Simulation summary

transition-state theory on rev-vdW-DF2 on r²SCAN+rVV10 geometries run on one B guest atom on free-standing monolayer 1H-WS2 with a top-and-bottom pair of V_S (closest possible) (remark: not checked against measurements; bonds of the sheet break open; only between two bound sites, not for getting free; leaving the opening costs more; rough, by a factor of ten or more; no tunnelling) finished: log10 of the rate constant in s⁻¹ for crossing the barrier through the sheet from the landing site at 25 °C = -0.7, log10 of the rate constant in s⁻¹ for crossing the barrier through the sheet from the landing site at 400 °C = 6.9